Computed values

HSE predicts that Lu3O6Rh (space group R-3) has a calculated smallest direct band-gap energy Eg,dir of 3.89 eV. r²SCANh predicts that FeLi3O4 (space group P2/c) has a calculated smallest direct band-gap energy Eg,dir of 2.67 eV and a mass per unit volume of 3.63 g/cc. HSE gives RbS4TbZn2 (space group P-3m1) (remark: 4f levels left out) a calculated smallest direct band-gap energy Eg,dir of 3.16 eV. HSE predicts that ordered CsHg0.5Zn0.5F3 (space group R-3m) has a calculated smallest direct band-gap energy Eg,dir of 4.39 eV. HSE gives emplectite (BiCuS2) a calculated smallest direct band-gap energy Eg,dir of 1.49 eV. In the lab, BiCuS2 (Pnma) shows a band gap of 1.65 eV. HSE predicts that EuS4SnSr2 (space group P2/m) has a calculated smallest direct band-gap energy Eg,dir of 1.73 eV. r²SCAN+U gives CeF6Zn (space group R-3) a calculated smallest direct band-gap energy Eg,dir of 2.59 eV. HSE predicts that CaSnP2 (space group I-42d) has a calculated smallest direct band-gap energy Eg,dir of 2.10 eV. HSE gives CoF4K (space group Cmc21) a calculated smallest direct band-gap energy Eg,dir of 4.21 eV. HSE06+D3 gives BiInO3 (space group Pnma) a calculated smallest direct band-gap energy Eg,dir of 3.91 eV, a calculated electronic band gap Eg with SOC included of 3.47 eV, a mass per unit volume of 9.28 g/cc and an energy relative to the most stable decomposition products of 30 meV/atom. r²SCAN+D4 predicts that Br4Cl4N3P3 (space group Cm) has a calculated smallest direct band-gap energy Eg,dir of 2.81 eV. GGA-PBE predicts that InPt2SbZr2 (space group I-42d) has a calculated smallest direct band-gap energy Eg,dir of 0.94 eV. HSE predicts that GaAlN2 (space group P3m1) has a calculated smallest direct band-gap energy Eg,dir of 4.21 eV. HSE gives F6Rh (space group R-3) a calculated smallest direct band-gap energy Eg,dir of 2.83 eV. HSE predicts that NaZnSb (space group P4/nmm) has a calculated smallest direct band-gap energy Eg,dir of 0.07 eV. r²SCAN+rVV10 predicts that CsCl-type CsI has a calculated smallest direct band-gap energy Eg,dir of 4.61 eV. When CsI (Pm-3m) is measured, the band gap is 6.1 eV (CsCl type, mostly low-temperature values). r²SCAN predicts that A-site-ordered spinel Cr4CuInS8 has a calculated smallest direct band-gap energy Eg,dir of 1.05 eV. GGA-PBE predicts that GaNaSe2 (space group I-42d) (non-spin-polarized) has a calculated smallest direct band-gap energy Eg,dir of 1.74 eV. HSE predicts that BiGeTe3 (space group P-31m) has a calculated smallest direct band-gap energy Eg,dir of 0.76 eV. HSE predicts that O8P2SnSr (space group C2/c) has a calculated smallest direct band-gap energy Eg,dir of 6.08 eV, a calculated electronic band gap Eg with SOC included of 5.86 eV, a mass per unit volume of 4.06 g/cc and an energy relative to the most stable decomposition products of -11 meV/atom. When it is measured, the density is 4.146 g/cm³ (single crystal, 298 K, X-ray density, single-crystal X-ray diffraction). When O8P2SnSr (phase not stated) is measured, the optical gap is 3.76 eV (UV absorption edge, UV-Vis absorption). HSE06+D3 gives Cl2Ti (space group R-3m) a calculated smallest direct band-gap energy Eg,dir of 2.62 eV and a mass per unit volume of 3.03 g/cc. In experiments on Cl2Ti (C6, P-3m1), the density is 3.13 g/cm³. HSE gives Rb2SrS2 (space group Ibam) a calculated smallest direct band-gap energy Eg,dir of 3.40 eV. HSE gives O4ThV (space group I41/amd) a calculated smallest direct band-gap energy Eg,dir of 2.56 eV. HSE gives BaCuF4 (space group Cmcm) a calculated smallest direct band-gap energy Eg,dir of 4.46 eV and a mass per unit volume of 5.25 g/cc.